Crystal, Symmetry, Theory, r²SCANh bandgap Eg [eV], Difference between the direct and fundamental band gaps (r2SCANh) [eV]
Ca2CoSi2O7, P-421m, r2SCANh, 3.80, 0.05
CuFeO3, R-3, r2SCANh, 1.41, 0.06
sodium manganese oxide (Na2Mn3O7), "P-1, triclinic", r2SCANh, 3.06, 0.03